First-principles data

* Si₂₂C₂₂O₃₃H₆₆ supercell representing low-k OSG (SiCOH) with one terminal methyl per Si, one NO molecule, at the saddle point of the hop through one cell's limiting aperture, centered 1.91 Å from the closest atom of the undeformed glass, nearest contact O–H 2.50 Å: r2SCAN+rVV10 (remark: the glass is a bond-switching model; the search can miss sites where the gas takes an electron or reacts; the top is approximate, as no saddle converged) net charge of the molecule from Bader analysis -0.01 e, on-molecule spin as a fraction of the free-molecule spin (S/S_free) 0.97, guest molecule bond length 1.165 Å, maximum host-atom displacement 1.18 Å, strain energy stored in the glass 0.14 eV
* GeS₂ glass, one CO2 molecule, at the saddle point of the hop through one cell's limiting aperture, centered 2.52 Å from the closest atom of the undeformed glass, nearest contact O–S 2.88 Å: r2SCAN+rVV10 (remark: a learned potential made the glass; the barrier is only a lower bound for its path) net charge of the molecule from Bader analysis -0.07 e, maximum bond length in the molecule 1.170 Å, maximum host-atom displacement 0.61 Å, strain energy stored in the glass 0.33 eV